Computed values

ReCoB (space group Pnma) | r2SCAN+SOC (remark: not checked against measurements; the lattice has imaginary phonons at 295 K in one or more functionals) | AFS (sum of spin-up and spin-down) 19.3 Å⁻² | vF (Fermi-surface average) 2.06 ×10⁵ m/s | Fermi-level DOS per atom 0.631 states/(eV atom)
LiIr3 (space group Imm2) | HSE06 (remark: not checked against measurements) | AFS (sum of spin-up and spin-down) 38.6 Å⁻² | vF (Fermi-surface average) 7.62 ×10⁵ m/s | Fermi-level DOS per atom 0.481 states/(eV atom)